[rev-vdW-DF2//r2SCAN+rVV10] hydroxylated monoclinic HfO2(001), with 7.6 bridging OH per nm², reaction O-H* + WF6 → O-WF5* + HF (first ligand exchange), in-plane supercell area of 1.06 nm² (remark: not checked against measurements; other bonds change too): reaction energy from separated reactants to separated products = -1.38 eV, energy of the adsorbed products relative to the separated reactants, prior to desorption = -0.43 eV
[optB88-vdW//rev-vdW-DF2] the reaction RuI3* → RuI2* + I* on Ru/Si-terminated CsCl-type RuSi(110) (remark: this method puts whole depositions too far uphill): reaction energy relative to isolated adsorbed species, without coadsorbate interactions = -0.06 eV
[r2SCAN+rVV10//rev-vdW-DF2] reaction tmeda* → CH3N(CH3)CH2CHN(CH3)CH3* + H* on Co(0001), tmeda: tetramethylethylenediamine (remark: not checked against measurements): reaction energy relative to isolated adsorbed species, without coadsorbate interactions = -0.28 eV
[r2SCAN+rVV10//rev-vdW-DF2] scission of surface-bound CCHCHCC into surface-bound CCHCHC and a carbon adatom on Ru(10-11) (remark: not checked against measurements): reaction energy relative to isolated adsorbed species, without coadsorbate interactions = -1.35 eV
[ωB97M-V//r2SCAN+rVV10] hydroxylated monoclinic ZrO2(-111), with 4.5 bridging OH per nm², reaction [C4H11O3P]* + Ru(tmm)(CO)3 → [C4H11O3P]Ru(tmm)(CO)2* + CO (Ru(tmm)(CO)3 = tricarbonyl(trimethylenemethane)ruthenium) at a full inhibitor layer of butylphosphonic acid (bound by BuPO3H2 + OH* → PC4H10O3* + H2O; 4.5 per nm²), 1.33 nm² cell (remark: not checked against measurements; the reference layer relaxed to a lower form; the separated products may be too high): reaction energy from the separated reactants to the separated products = 1.52 eV
[optB88-vdW//rev-vdW-DF2] Ni(CO)_ads → Ni_ads + CO_ads on Ni/Si-terminated NiSi(111) (remark: this method puts whole depositions too far uphill): reaction energy relative to isolated adsorbed species, without coadsorbate interactions = 0.83 eV
[optB88-vdW//rev-vdW-DF2] CH3C* → CH2C* + H* on Mo(110) (remark: not checked against measurements): reaction energy relative to isolated adsorbed species, without coadsorbate interactions = -0.08 eV
[PBE0-D3(BJ) on r2SCAN+rVV10 geometries] Si32C16O48H32 model of organosilicate glass (SiCOH) in which one bridge in four is CH2, reaction Si-C + HF → Si-F + H-C of one molecule with one Si-C bond, for one 1.86 Å Si–C bond selected for low transition-state energy, attacked Si coordinated by 2 O and 2 C, leaving C by 2 H and 2 Si, at 105°, 106° and 126° to the breaking bond (remark: the same calculation in r2SCAN+rVV10 missed its lab check on reaction energies; the glass is a bond-switching model): overall reaction energy from the free gas molecule and guest-free glass to the product (negative if downhill) = -1.24 eV
[optB88-vdW//rev-vdW-DF2] elementary step SiHBr* → SiH* + Br* on Si-terminated MoSi2(10-11) (hexagonal phase) (remark: not checked against measurements; the surface itself rearranges): reaction energy relative to isolated adsorbed species, without coadsorbate interactions = -0.47 eV
[HSE06-D3(BJ)//r2SCAN+rVV10] otherwise bare Si(001)-(2×1) strained −1.5% in plane, reaction GeH3* → GeH2* + H* (decomposition of an adsorbed fragment; the group's H moves to a surface Si atom that is three or more bonds from its site, and its Ge atom bonds to a surface Si atom that is bonded to its site) at the two atoms of one dimer (Si-GeH3 and Si-H), A = 2.29 nm² per surface cell (remark: not checked against measurements; a bare dimer is flat rather than buckled in some state; its electronic state is in doubt; other bonds change too; the path was followed in a higher electronic state): ΔE_rxn = 0.00 eV
[optB88-vdW//rev-vdW-DF2] surface step NH3* + I* → NH2* + HI* on the N/Ti-terminated (100) face of TiN (remark: not checked against measurements): reaction energy relative to isolated adsorbed species, without coadsorbate interactions = 1.99 eV
[rev-vdW-DF2] bond-breaking step that turns adsorbed AlH3F into adsorbed AlH3 plus fluorine adatom on Al/Ir-terminated IrAl(110) (remark: this method puts whole depositions too far uphill; a bond is so stretched that an adsorbate may be little more than its pieces): reaction energy relative to isolated adsorbed species, without coadsorbate interactions = 1.18 eV
[HSE06-D3(BJ)//r2SCAN+rVV10] amorphous SiO2 with 4.1 OH per 100 Å² of surface, reaction Ru(tmm)(CO)3 → Ru(tmm)(CO)2* + CO (Ru(tmm)(CO)3 = tricarbonyl(trimethylenemethane)ruthenium) at a full inhibitor layer of methanesulfonic acid (bound by MeSO3H + OH* → CH3SO3* + H2O; 3.4 per nm²), A = 1.45 nm² per cell (remark: not checked against measurements; one patch of a glass that a learned potential made; the slab has a lower form): ΔE_rxn (separated reactants → adsorbed products) = 1.42 eV, reaction energy from the separated reactants to the separated products = 1.70 eV
[RPBE//rev-vdW-DF2] CCHCHC(C)O(ads) → CHCHC(ads) + CCO(ads) on Rh(211) (remark: not checked against measurements): reaction energy relative to isolated adsorbed species, without coadsorbate interactions = -0.29 eV
[rev-vdW-DF2//r2SCAN+rVV10] W(110) (clean surface), reaction [C2H3N3]* + Mo(CO)6 → [C2H3N3]Mo(CO)5* + CO at a full inhibitor layer of 1,2,4-triazole (bound by triazole → C2H3N3*; 2.7 per nm²), A = 1.48 nm² per cell (remark: not checked against measurements): ΔE_rxn (separated reactants → adsorbed products) = -1.56 eV, reaction energy from the separated reactants to the separated products = 0.10 eV
[rev-vdW-DF2] CH3C(O)CHO* → CH3C(O)CO* + H* on Cu(111) (remark: not checked against measurements): reaction energy relative to isolated adsorbed species, without coadsorbate interactions = 0.52 eV
[r2SCAN+rVV10] amorphous Al2O3 with 7.2 OH per nm², reaction [C4H9O3P]H* + MoO2Cl2 → [C4H9O3P]MoO2Cl* + HCl at a full inhibitor layer of butylphosphonic acid (bound by BuPO3H2 + OH* → PC4H10O3* + H2O; 5.4 per nm²), less one molecule per cell,, 1.11 nm² cell (remark: not checked against measurements; one patch of a glass that a learned potential made; the reference layer relaxed to a lower form; the slab has a lower form): ΔE_rxn (separated reactants → adsorbed products) = -0.39 eV, reaction energy from the separated reactants to the separated products = -0.45 eV
[r2SCAN+rVV10//rev-vdW-DF2] the reaction ZnF2* → ZnF* + F* on Ir(111) (remark: this method puts whole depositions too far uphill): reaction energy relative to isolated adsorbed species, without coadsorbate interactions = 0.11 eV
[HSE06-D3(BJ)//r2SCAN+rVV10] Ge(001)-(2×1):H surface, apart from the reacting sites, reaction Cl* + H* → HCl(g) (recombinative desorption) at the two atoms of one dimer (Ge-Cl and Si-H), A = 2.56 nm² per surface cell (remark: not checked against measurements): reaction energy to the separated products = 2.41 eV, reaction energy to the adsorbed products, before desorption = 2.24 eV, desorption energy of the gaseous product = 0.18 eV
[RPBE//rev-vdW-DF2] elementary step NiCl2* + * → NiCl* + Cl* on NiSi2(111) with Si termination (remark: this method puts whole depositions too far uphill): reaction energy relative to isolated adsorbed species, without coadsorbate interactions = -0.98 eV
[RPBE//rev-vdW-DF2] SiHI* → SiH* + I* step on the Si-terminated RhSi(011) slab (MnP prototype, axes b < a < c) (remark: not checked against measurements): reaction energy relative to isolated adsorbed species, without coadsorbate interactions = 0.07 eV
[r2SCAN+rVV10] amorphous Si3N4 bearing 4.3 fluorine atoms and 4.3 NH groups per square nanometer, reaction SiMe3(NMe2) → SiMe3* + NMe2* (opening one of the surface's Si-N bonds; SiMe3(NMe2) = (dimethylamino)trimethylsilane), A = 1.16 nm² per cell (remark: not checked against measurements; its edge-sharing tetrahedra may be unusually reactive; one patch of a glass that a learned potential made; the slab has a lower form): ΔE_rxn (separated reactants → adsorbed products) = -0.77 eV
[rev-vdW-DF2//r2SCAN+rVV10] model native oxide of Cu: Cu2O(100), bridging OH coverage 5.6 per nm², reaction C5H7O2* + H* → Hacac at a full inhibitor layer of acetylacetone (enol) (bound by Hacac + OH* → C5H7O2* + H2O; 2.8 per nm²), A = 1.43 nm² per cell (remark: r2SCAN+rVV10 missed its lab check on layers' densities and losses): ΔEr (products adsorbed on the surface) = 1.70 eV, reaction energy to the separated products = 2.72 eV, desorption energy of the gaseous by-product = 1.01 eV
[rev-vdW-DF2 on r2SCAN+rVV10 geometries] non-crystalline Ta2O5, reaction Ta-O + H2O → Ta-OH + H-O of one molecule with one Ta-O bond, one typical bond, r = 2.07 Å, θ(Ta–O–Ta) = 106°/106° to it, nearest neighbors of attacked Ta: 6 O, of leaving O: 3 Ta (remark: the same calculation in r2SCAN+rVV10 missed its lab check on reaction energies; a learned potential made the glass; other bonds change too; the search is unsure in glasses with a metal; the attacked bond doesn't fully break): overall reaction energy from the free gas molecule and guest-free glass to the product (negative if downhill) = 0.68 eV
[rev-vdW-DF2] SiO* → O* + Si* on the Si-terminated (110) surface of Mo5Si3 (remark: not checked against measurements): reaction energy relative to isolated adsorbed species, without coadsorbate interactions = -0.19 eV